At the r2SCAN+rVV10 level, the (412) surface of Ga7AlSb4As4 (Pm) shows a surface energy γ of 0.8 J/m2.

At the r2SCAN+rVV10 level, CdHgAu (I4mm, tetragonal) shows an enthalpy of formation of -0.1 eV/atom.

At the linear response in r2SCAN level, Ti4VC5 (I4/m) (spin-orbit: if heavy) shows a λ_ep (r2SCAN, with any SOC correction) of 0.45.

At the r2SCAN+D4 level, Zr4N4SeBr2 (R-3m, rhombohedral) shows a net spin moment of 0.0 μ_B/atom.